Calculated properties

[rev-vdW-DF2] Nb₂AsP [C2] (remark: doubtful: it includes the strain energy of another functional's geometry): heat of formation = -0.86 eV per atom
[DFT-LDA] Zr3TiSe2Te6 [P2/m], sheet, 2 layers: density of states within about 0.2 eV of the Fermi energy = 0.299 states/eV per atom
[TM] Sr2Pd3InSn4 [P-4m2]: density of states within about 0.4 eV of the Fermi energy = 0.439 states/eV per atom
[r²SCAN+D3(BJ)] Hf₅S₂Se₆Te₂ [P3m1]: lattice parameter along the a axis = 3.762 Å, c-axis length = 31.41 Å
[HSEsol] YScAsTe(112̄0) [R3m], t_film = 6.0 Å: calculated band gap = 0.00 eV
[r2SCAN meta-GGA] Cs2V5O13 [I4mm], neutral Ne interstitial, 40-atom cell: net magnetic moment of the simulation cell (spin only) = 2 μB, largest single-site spin moment (m_max) = 0.604 μB
[HSE06 hybrid DFT] Mg₂V₂O₇ [C2/c], neutral vanadium monovacancy (v_V), 44-atom supercell, elemental reference states (remark: doubtful: it includes the strain energy of another functional's geometry): E_f = 12.41 eV
[r2SCAN meta-GGA] Y₂SSe₂ [Cmcm], neutral interstitial He (Heᵢ), 30-atom supercell, elemental reference states: E_f = 0.95 eV
[HSE06+D3] Bi3Sb3S4Te5 [P1]: V/N = 30.1 A^3/atom
[DFT (PBEsol)] lacunar spinel Nb₄GaS₈: density of states within about 0.4 eV of the Fermi energy = 0.491 states/eV per atom
[r2SCAN meta-GGA] Ti₄SnSiN₂ [P6̄m2], P on the N site (P_N), 1 out of 8: density of states within about 0.4 eV of the Fermi energy = 0.587 states/eV per atom
[r²SCAN+D3(BJ)-ATM] Ga₄SeS₃ [C2/m], sheet, number of layers: 1: valence band maximum below the vacuum level = 6.30 eV
[HSE06 hybrid DFT] Zr₂CuZn₆, (0001) film, approximately 11 Å thick, indexed in the unit cell of the ordered structure: density of states within about 0.2 eV of the Fermi energy = 0.648 states/eV per atom
[vdW-DF3-opt1] TaNi₅(100) [Cmmm], t_film = 9.0 Å: work function = 4.83 eV
[PET-OMat-S (machine-learned potential)] InGa₃N₃As [Cm], Si on the N site (Si_N) (next to 3 Ga and 1 In), 1 out of 12: ΔE_sub = 1.03 eV
[DFT (PBEsol)] Ge4Si5C3 [P3m1], Bi substituting for Ge (site 1 of 4), 1 in 12: density of states within about 0.4 eV of the Fermi energy = 0.148 states/eV per atom
[HISS] Au₄Zn(101̄1) [R3̄m], t_film = 7.5 Å: work function = 4.78 eV
[DFT (PBEsol)] UAu₂Al₂(110) [Cmme], t_film = 4.3 Å (remark: not the ground state): net magnetization = 0.63 μB/atom
[r2SCAN meta-GGA] Co3NiCu4 [P3m1], Mn substituting for Co (site 1 of 3), 8.33% Mn: density of states within about 0.4 eV of the Fermi energy = 0.645 states/eV per atom, degree of spin polarisation around EF = -51.20 %, net magnetic moment of the simulation cell (spin only) = 24.92 μB, largest single-site spin moment (m_max) = 3.506 μB
[DFT (PBEsol)] TiW₃N₄(100) [Imm2], t_film = 7.1 Å: surface energy per unit area = 2.67 J/m2
[DFT (PBEsol)] Sc₃BiSe₄S₂ [P2₁/m]: V/N = 22.2 A^3/atom
[DFT (PBEsol)] Hf5Ge3 [P63/mcm], Sc substituting for Hf (8-fold site), 1 in 20: ΔE_sub = -0.15 eV
[BEEF-vdW] Sr₂Zn₄Ga₃Ge [C222], Al on the Ga site (Al_Ga) (4-fold site), 1 out of 9 (remark: doubtful: it includes the strain energy of another functional's geometry): ΔE_sub = 0.19 eV
[rVV10] ZrSnSe₄ [Imm2] (remark: doubtful: the gap is so narrow that the bands may be crossed or inverted): calculated band gap = 0.09 eV